DFT results

Task: estimate the r2SCAN meta-GGA result for BiMg7 (P-6m2).
Answer: free-carrier plasma frequency 5.20 eV, Fermi velocity vF (rms) 7.86 ×10⁵ m/s, ρ0λ product 15.0 ×10⁻¹⁶ Ω m², lowest free-carrier plasma energy 4.63 eV, maximum plasma frequency 6.20 eV and product of bulk resistivity and mean free path (ρ0λ) along the optimal axis 11.3 ×10⁻¹⁶ Ω m²

Q: What does r2SCAN meta-GGA give for Np2AsON (P3m1)?
A: The free-carrier plasma frequency is 0.40 eV, the Fermi velocity vF (rms) is 0.85 ×10⁵ m/s, the ρ0λ product is 287 ×10⁻¹⁶ Ω m², the lowest free-carrier plasma energy is 0.26 eV, the maximum plasma frequency is 0.45 eV and the product of bulk resistivity and mean free path (ρ0λ) along the optimal axis is 227 ×10⁻¹⁶ Ω m².